LaY2N3 (P-3m1), C substituting for N (next to 3 La and 3 Y), 1 in 12 / WC / cell spin magnetic moment: 0.972 μB / largest on-site spin moment: 0.542 μB
rhombohedral Zn3InAlO6 (R3m), Tl replacing Zn (Tl_Zn) (site 1 of 3), 1/12 substitution / PBEsol (remark: doubtful) / cell spin magnetic moment: 0.123 μB / largest on-site spin moment: 0.017 μB
trigonal MgZn5S6 (P3m1), P replacing S (P_S) (site 4 of 6), 1/18 substitution / PBE / cell spin magnetic moment: 1 μB / largest on-site spin moment: 0.231 μB
Si2GeSn (P3m1), Al substituting for Si (next to 1 Si and 3 Sn), 1 in 18 / r²SCAN (remark: doubtful) / cell spin magnetic moment: 0.379 μB / largest on-site spin moment: 0.026 μB
tetragonal LiBeAs (P4/nmm), Se replacing As (Se_As), 1/8 substitution / PBEsol (remark: doubtful) / cell spin magnetic moment: 0.001 μB / largest on-site spin moment: 0.000 μB
Ga5Al2Sb7 (Imm2), neutral Al vacancy, 28-atom cell / r²SCAN (remark: doubtful: the moment doesn't fit the electron count, so bands are partly filled on this k-mesh) / cell spin magnetic moment: 0.781 μB / largest on-site spin moment: 0.105 μB
monoclinic Cd5SSe4 (Cm), Sb replacing Cd (Sb_Cd) (site 2 of 5), 1/15 substitution / PBEsol (remark: doubtful: the moment doesn't fit the electron count, so bands are partly filled on this k-mesh) / cell spin magnetic moment: 0.556 μB / largest on-site spin moment: 0.130 μB
tetragonal W3MoO12 (P4mm), neutral W monovacancy (V_W) (site 1 of 3), 32 atoms/cell / PW91 (remark: doubtful: the moment doesn't fit the electron count, so bands are partly filled on this k-mesh) / cell spin magnetic moment: 5.779 μB / largest on-site spin moment: 1.504 μB
orthorhombic yttrium nickelate, neutral Y monovacancy (V_Y), 40 atoms/cell / PBE+U / cell spin magnetic moment: 5 μB / largest on-site spin moment: 1.126 μB
15R-ZnS (R3m), P substituting for S (site 4 of 5), 1 in 20 / PBE (remark: doubtful: the moment doesn't fit the electron count, so bands are partly filled on this k-mesh) / cell spin magnetic moment: 0.556 μB / largest on-site spin moment: 0.129 μB
hexagonal MoCrS4 (P-6m2), As replacing S (As_S) (next to 3 Cr), As doping level: 25% / LDA (remark: doubtful: the moment doesn't fit the electron count, so bands are partly filled on this k-mesh) / cell spin magnetic moment: 0.800 μB / largest on-site spin moment: 0.660 μB
HgZn3S4 (P-4m2), neutral Hg vacancy, under +1.2% of biaxial strain in the (001) plane (on the ordered crystal's own axes), 32-atom cell / PBEsol+D3(BJ) (remark: doubtful) / cell spin magnetic moment: 0.396 μB / largest on-site spin moment: 0.042 μB
InGaSe2, Pb replacing In (Pb_In) in a sheet, 1/9 substitution / LDA (remark: doubtful) / cell spin magnetic moment: 0.492 μB / largest on-site spin moment: 0.108 μB
2H-ScCuO2 (P63/mmc), neutral Cu on the Sc site (Cu_Sc), 32 atoms/cell / PBE / cell spin magnetic moment: 1.999 μB / largest on-site spin moment: 0.709 μB
cubic calcium fluoride, neutral F monovacancy (V_F), 24 atoms/cell / PBE (remark: doubtful) / cell spin magnetic moment: 0.000 μB / largest on-site spin moment: 0.000 μB
tetragonal KNa2AsO4 (I-42m), Sn replacing As (Sn_As), 1/4 substitution / SCAN / cell spin magnetic moment: 1 μB / largest on-site spin moment: 0.190 μB
orthorhombic TaNbO5 (Pmm2), Hf replacing Ta (Hf_Ta) (5-fold site), 1/4 substitution / SCAN (remark: doubtful: the moment doesn't fit the electron count, so bands are partly filled on this k-mesh) / cell spin magnetic moment: 0.854 μB / largest on-site spin moment: 0.077 μB
rhombohedral Sc3PO7 (R3m), F replacing O (F_O) (4-fold site), F doping level: 3.57% / PBEsol (remark: doubtful: the moment doesn't fit the electron count, so bands are partly filled on this k-mesh) / cell spin magnetic moment: 0.740 μB / largest on-site spin moment: 0.046 μB
stishovite (silica), P replacing O (P_O), 1/16 substitution / MS2 / cell spin magnetic moment: 1 μB / largest on-site spin moment: 0.418 μB
Mg2Pd3O8 (P63mc), Cu substituting for Pd, 1 in 6 / r²SCAN (remark: doubtful) / cell spin magnetic moment: 1 μB / largest on-site spin moment: 0.370 μB
trigonal GaAlP2 (P3m1), Si replacing Ga (Si_Ga), 1/9 substitution / PBE (remark: doubtful) / cell spin magnetic moment: 0.185 μB / largest on-site spin moment: 0.007 μB
ThHf2O6 (P-31m), neutral Hf interstitial, 27-atom cell / PBEsol / cell spin magnetic moment: 1.99 μB / largest on-site spin moment: 0.300 μB
ScInGaN3 (P3m1), Zn substituting for Ga, 1 in 4 / PBEsol (remark: doubtful) / cell spin magnetic moment: 0.232 μB / largest on-site spin moment: 0.041 μB
trigonal zinc silicon nitride (P3m1), neutral Zn on the Si site (Zn_Si), 36 atoms/cell / PBE (remark: doubtful) / cell spin magnetic moment: 0.206 μB / largest on-site spin moment: 0.058 μB